| Formula | Symmetry | System | Method | Remark | Hole effective mass (harmonic mean over directions) [m₀] |
|---|---|---|---|---|---|
| Ge2N2O | Cmc21 | - | GGA-PBEsol | - | 1.594 |
| ordered Cd0.2Mg0.8O | I-4m2 | -2.4% (001) biaxial strain, out-of-plane dimension fixed | SCAN | doubtful | 1.641 |